Formula	Space group	Method	Result
tetragonal Sm3Si6N11	#100	DFT-r2SCAN	rms displacement along one axis at 298 K (Sm) 0.065 Å; rms displacement along one axis at 298 K (Si) 0.053 Å; rms displacement along one axis at 298 K (N) 0.069 Å
orthorhombic Gd5Y3O12	#24	DFT-r2SCAN	rms displacement along one axis at 298 K (Gd) 0.063 Å; rms displacement along one axis at 298 K (Y) 0.065 Å; rms displacement along one axis at 298 K (O) 0.077 Å
orthorhombic ordered Mg0.75Hg0.25O	#31	DFT-r2SCAN	rms displacement along one axis at 298 K (Mg) 0.083 Å; rms displacement along one axis at 298 K (Hg) 0.105 Å; rms displacement along one axis at 298 K (O) 0.087 Å
CuNbTe2	P21/m	DFT-r2SCAN	rms displacement along one axis at 298 K (Cu) 0.101 Å; rms displacement along one axis at 298 K (Nb) 0.082 Å; rms displacement along one axis at 298 K (Te) 0.082 Å